According to RPBE, Si-site In (site 1 of 2) in orthorhombic TiNiSi2 [Pmm2] (1 out of 16) (remark: doubtful: it includes the strain energy of another functional's geometry) has an energy of substitution of 1.1 eV. According to MACE-MPA-0 (machine-learned potential), Se-site Br (3-fold site) in triclinic Sb4Se3Te3 [P-1] (1 out of 9) has an energy of substitution of -0.6 eV. According to PBE, Pb substituting for Sc (site 2 of 2) in Y3Sc2AlN6 [P3m1] (1 in 6) has an energy of substitution of 6.6 eV. At the LDA level, La-site Sr in tetragonal LaAlTe3 [I-4m2] (1 out of 5) (remark: doubtful: it includes the strain energy of another functional's geometry) shows an energy of substitution of 0.6 eV.